FeCo2Ir (Fm-3m) / r²SCAN / net magnetization 2.02 μB/atom
Li3AlN2 (Pn-3m) / r²SCAN / net magnetization 0.00 μB/atom